DFT results

Formula & Symmetry & Theory & Result \\
\hline
Al1 V14 W1 & Cmmm & r2SCAN & dNN(V–V) 2.49 Å; nearest-neighbour bond length d(V–W) 2.61 Å; nearest-neighbour bond length d(V–Al) 2.64 Å \\
Lu2 S2 Se1 & Immm & r2SCAN+rVV10 & nearest-neighbour bond length d(Lu–S) 2.65 Å; nearest-neighbour bond length d(Lu–Se) 2.79 Å \\
Au1 La3 Zn1 & Cmcm & r2SCAN & nearest-neighbour bond length d(La–Zn) 3.18 Å; nearest-neighbour bond length d(La–Au) 3.21 Å \\
Ag1 Br1 N2 & Amm2 & r2SCAN+rVV10 & dNN(N–N) 1.10 Å; nearest-neighbour bond length d(Ag–Br) 2.60 Å \\
O5 V2 & Fdd2 & r2SCAN & nearest-neighbour bond length d(V–O) 1.57 Å \\
Ag1 Cl6 Na3 & P21/c & r2SCAN+rVV10 & nearest-neighbour bond length d(Ag–Cl) 2.34 Å; nearest-neighbour bond length d(Na–Cl) 2.65 Å \\
Ba3 Bi2 Sb4 & C2/m & r2SCAN+rVV10 & dNN(Sb–Sb) 2.93 Å; nearest-neighbour bond length d(Bi–Sb) 3.05 Å; nearest-neighbour bond length d(Ba–Sb) 3.59 Å \\
La3SbTe2 & P-3m1 & r2SCAN+rVV10 & nearest-neighbour bond length d(La–Sb) 3.21 Å; nearest-neighbour bond length d(La–Te) 3.24 Å \\
Pt9 Sb2 Zr1 & P4/mmm & r2SCAN & dNN(Pt–Pt) 2.80 Å; nearest-neighbour bond length d(Zr–Pt) 2.80 Å; nearest-neighbour bond length d(Pt–Sb) 2.81 Å \\
Ag1 Pb1 Sm1 & P63mc & r2SCAN & nearest-neighbour bond length d(Ag–Pb) 2.87 Å; nearest-neighbour bond length d(Sm–Ag) 3.12 Å \\
Br6 K1 Na1 Tc1 & P-31c & r2SCAN+rVV10 & nearest-neighbour bond length d(Tc–Br) 2.52 Å; nearest-neighbour bond length d(Na–Br) 2.91 Å; nearest-neighbour bond length d(K–Br) 3.21 Å \\
K2PtCl4F2 & I4/mmm & r2SCAN & nearest-neighbour bond length d(Pt–F) 1.96 Å; nearest-neighbour bond length d(Pt–Cl) 2.32 Å; nearest-neighbour bond length d(K–Cl) 3.31 Å \\